Computed values

When P-site C in P$_{14}$SnZn in Pnma, No. 62 (Wyckoff position 8d at (0.02, 0.58, 0.85)) is calculated with r²SCAN with HSE06 band edges, the emission width at 300 K (electron capture at charge 0) is 0.31 eV. When a Cs vacancy in Cs$_3$AsS$_4$ (cesium tetrathioarsenate) in Pnma, No. 62 (Wyck. 4c, x/a = 0.16, y/b = 0.25, z/c = 0.09) is calculated with r²SCAN+rVV10 with HSE06 band edges (remark: further charges may be stable), the emission width at 300 K (electron capture at charge 0) is 0.55 eV. When Cu-site Tm in sulvanite-type copper niobium sulfide is calculated with r²SCAN with HSE06 band edges, the emission width at 300 K (electron capture at charge +2) is 0.23 eV. We ran r²SCAN with HSE06 band edges on a S vacancy in Ga$_2$SSi in I-42d, No. 122 (remark: further charges may be stable) and found that its emission width at 300 K (hole capture at charge -2) is 0.26 eV. When Mo on Hf's site in HfMo2O8 in P-31c (site 2b at 0 0 0) is calculated with r²SCAN+rVV10 with HSE06 band edges, the emission width at 300 K (electron capture at charge +2) is 0.57 eV. When O-site N in Ca$_2$Ge$_7$O$_{16}$ in P-4b2, No. 117 (8i Wyckoff site with reduced coordinates (0.07, 0.86, 0.34)) is calculated with hybrid DFT (HSE06), the emission width at 300 K (hole capture at charge -1) is 0.73 eV. We ran r²SCAN+rVV10 with HSE06 band edges on a Cd self-interstitial in CdTe$_2$Zn in Cm, No. 8 and found that its emission width at 300 K (hole capture at charge +1) is 0.29 eV. When O-site N in BaMgO$_2$ in Cmcm, No. 63 (Wyck. 4c, x/a = 0, y/b = 0.69, z/c = 0.25) is calculated with r²SCAN with HSE06 band edges, the emission width at 300 K (hole capture at charge -1) is 0.56 eV. When H at an interstitial site in TeO$_2$ (tellurium dioxide) in C2/c, No. 15 is calculated with r²SCAN+rVV10 with HSE06 band edges, the emission width at 300 K (hole capture at charge 0) is 0.70 eV. When O on P's site in Ca3Ge2P4 in P21/c (site 4e at 0.0 0.56 0.75) is calculated with r²SCAN with HSE06 band edges, the emission width at 300 K (electron capture at charge 0) is 0.40 eV. We ran r²SCAN+rVV10 with HSE06 band edges on a Cd vacancy in Cd$_4$MgS$_5$ in R3m, No. 160 (at (0, 0, 0.8), Wyckoff 3a) (remark: further charges may be stable) and found that its emission width at 300 K (electron capture at charge -1) is 0.38 eV. When Mg on In's site in Ba3InSe4Br in I4/mcm is calculated with r²SCAN+rVV10 with HSE06 band edges, the emission width at 300 K (electron capture at charge 0) is 0.54 eV.